DFT results

O2 adsorbed on Ru(10-15) precovered with 5.9 C2H5 per nm², 1.35 nm² cell by r²SCAN+rVV10//rev-vdW-DF2 (remark: the same calculation in rev-vdW-DF2 missed its lab check on clean surfaces; it may split as it lands; an adsorbed state may be short-lived; the layer has a lower arrangement that the search missed; the search may have missed a lower arrangement of the layer) → weakening of adsorption relative to the clean surface (positive if weaker) 0.71 eV
substrate-free Hf0.5Zr0.5O2 film 5 cation layers thick, cut parallel to the (001) plane of the monoclinic P21/c crystal, bare, with alternating planes of hafnium and zirconium by r²SCAN+rVV10 (remark: not checked against measurements) → cation layer 1–2 spacing (numbering from the higher-E_vac side) 2.647 Å, cation layer 2–3 spacing (numbering from the higher-E_vac side) 2.642 Å, cation layer 3–4 spacing (numbering from the higher-E_vac side) 2.640 Å, cation layer 4–5 spacing (numbering from the higher-E_vac side) 2.644 Å
NH_ads → H_ads + N_ads on TaSi2(10-12), Si-terminated by optB88-vdW//rev-vdW-DF2 (remark: not checked against measurements; the surface itself rearranges) → ΔE_rxn (species adsorbed separately) 0.22 eV
HfO2 in the tetragonal P42/nmc phase with 12.5% yttrium and 12.5% tantalum substitution on the cation sublattice, relaxed lattice parameters and positions (zero stress), one Hf24Y4Ta4O64 SQS, no configurational averaging by r²SCAN+rVV10 (remark: this method missed its lab check; the tetragonal cell is distorted, and is tetragonal only on average; functionals disagree widely) → direction-averaged clamped-strain static permittivity 41.4, smallest eigenvalue of the static ε_r tensor at zero strain change 24.7, intermediate principal component of the static permittivity tensor (clamped) 43.8, largest principal static ε_r at constant strain 55.8